Simulation summary

| Compound | Case | Theory | Remark | Result |
|---|---|---|---|---|
| In-Ga-O in the amorphous phase (In:Ga at. ratio 1:2) | Ga atom (bonded to 5 O; to 4 O without the defect; 3.85 Å from the defect) at an O vacancy holding two H (charge 0; as two H on metals; the missing O was bonded to 2 Ga; nearest metals Ga at 1.7 Å, Ga at 1.9 Å, Ga at 2.6 Å, In at 3.4 Å and In at 3.5 Å) | r²SCAN | such values missed their lab check; a learned potential made the glass; includes a lasting rearrangement of the glass | ⁷¹Ga quadrupole coupling C_Q (eQV_zz/h) 16.3 MHz; η_Q 0.86 |
| In-Ga-O in the amorphous phase (In:Ga at. ratio 1:5) | Ga atom (bonded to 4 O; 3.35 Å from the defect) at interstitial H (charge -1; as a hydroxyl; nearest metals Ga at 2.6 Å, In at 2.7 Å, Ga at 2.8 Å, Ga at 2.9 Å and Ga at 3.2 Å) | LAK on r2SCAN geometries | such values missed their lab check; a learned potential made the glass; metals trap two of the electrons, and in HSE06 such forms are almost never as stable as charge +1; includes a lasting rearrangement of the glass; the sign means little, as η is near 1 | ⁷¹Ga quadrupole coupling C_Q (eQV_zz/h) 15.2 MHz |
| InGaZnO4 (amorphous, low density, 5.53 g/cm³) | Ga atom (bonded to 4 O; 2.57 Å from the defect) at two interstitial H from a split H2 (charge 0; as one H on metal and a hydroxyl; the metals nearest to either H are Zn at 1.7 Å, Zn at 1.7 Å, Zn at 2.3 Å, Ga at 2.4 Å and Ga at 2.6 Å) | HSE06 on r2SCAN geometries | such values missed their lab check; a learned potential made the glass | ⁷¹Ga quadrupole coupling C_Q (eQV_zz/h) 9.2 MHz |
| amorphous form of Ga2O3 | Ga atom (bonded to 4 O; to 5 O without the defect; 2.25 Å from the defect) at an O vacancy (charge 0; the missing O was bonded to 3 Ga; nearest metals Ga at 1.4 Å, Ga at 1.8 Å, Ga at 2.2 Å, Ga at 2.8 Å and Ga at 3.0 Å) | LAK on r2SCAN geometries | such values missed their lab check; a learned potential made the glass | ⁷¹Ga quadrupole coupling C_Q (eQV_zz/h) 26.1 MHz |
| amorphous In-Ga-Zn oxide (In:Ga:Zn = 3:2:1) | Ga atom (with a share of the trapped electrons; neighbours O at 1.92, 1.95 and 2.04 Å; nearest metal In at 2.70 Å; 4.02 Å from the defect) at interstitial H (charge -1; as a hydroxyl; nearest metals Ga at 2.3 Å, In at 2.3 Å, In at 2.6 Å, In at 2.9 Å and Ga at 2.9 Å) | r²SCAN | such values missed their lab check; a learned potential made the glass; it may ionize in a larger cell; metals trap two of the electrons, and in HSE06 such forms are almost never as stable as charge +1 | ⁷¹Ga quadrupole coupling C_Q (eQV_zz/h) -19.3 MHz; η_Q 0.75 |
| Ga-Zn-O in the amorphous phase (Ga:Zn at. ratio 5:1) | Ga atom (bonded to 4 O; 2.88 Å from the defect) at an O vacancy holding one H (charge +1; as H on metal; the missing O was bonded to 2 Ga and 1 Zn; nearest metals Ga at 2.0 Å, Ga at 2.0 Å, Zn at 2.6 Å, Ga at 3.1 Å and Ga at 3.3 Å) | HSE06 on r2SCAN geometries | such values missed their lab check; a learned potential made the glass | ⁷¹Ga quadrupole coupling C_Q (eQV_zz/h) 17.4 MHz |
| amorphous Ga-Zn oxide (Ga:Zn = 2:1) | Ga atom (bonded to 4 O at 1.83 to 1.87 Å) (the lower in coupling of 2 such), defect-free, quenched sample 3 | HSE06 on r2SCAN geometries | such values missed their lab check; a learned potential made the glass | ⁷¹Ga quadrupole coupling C_Q (eQV_zz/h) -16.8 MHz |
| amorphous In-Ga-Zn oxide (In:Ga:Zn = 2:3:1) | Ga atom (bonded to 4 O; to 5 O without the defect; 3.01 Å from the defect) at an O vacancy (charge +2; the missing O was bonded to 1 In and 2 Ga; nearest metals Ga at 2.0 Å, In at 2.0 Å, Ga at 3.0 Å, Ga at 3.1 Å and Ga at 3.5 Å) | HSE06 on r2SCAN geometries | such values missed their lab check; a learned potential made the glass | ⁷¹Ga quadrupole coupling C_Q (eQV_zz/h) -26.8 MHz |